First-principles data

According to HSE06+D3, trigonal Al3Ga5Se5S3 (P3m1) (uniaxially strained by +1.5% along [1-100], zero transverse strain) has a theoretical band gap of 1.85 eV. At the rev-vdW-DF2 level, monoclinic C2H4N2Se2 (P21/c) shows a theoretical band gap of 1.67 eV. At the DFT (PBEsol) level, In4Ga3AlAs8 (P-4m2) (+3% uniaxial strain along [110]) shows a theoretical band gap of 0.00 eV. At the HSE06 hybrid DFT level, monoclinic Al5RhTi2 (C2/m) shows a theoretical band gap of 0.00 eV. According to HSE06 hybrid DFT, monoclinic Cu2MgSiSSe3 (Cm) (biaxially strained by +1.6% in the (001) plane, cell otherwise fixed) has a theoretical band gap of 2.08 eV. According to HSE06 hybrid DFT, Ba2SnTiO6 (Fm-3m) (on the lattice of Pb2SnTiO6) has a theoretical band gap of 4.86 eV. According to r2SCAN meta-GGA, monoclinic La8P4Se2S (C2/m) (-1.6% [010] uniaxial strain) has a theoretical band gap of 0.00 eV. According to AM05, orthorhombic SnAg2S2Te (Cmc21) (uniaxially strained by +1.5% along [100], zero transverse strain) (remark: doubtful: the gap is so narrow that the bands may be crossed or inverted) has a theoretical band gap of 0.06 eV. According to BEEF-vdW, orthorhombic Al6Zn6ScY2 (Fmmm) (uniaxially strained by +2.4% along [001], zero transverse strain) has a theoretical band gap of 0.00 eV. At the AM05 level, tetragonal NiPdPt2Co2 (P4mm) ((001) biaxial strain, ε = -0.75%) shows a theoretical band gap of 0.00 eV. At the HSE06 hybrid DFT level, Sc6TeSSe (Cm) shows a theoretical band gap of 0.00 eV. At the HSE03 level, MoReS2Te2 (Cm) shows a theoretical band gap of 0.00 eV.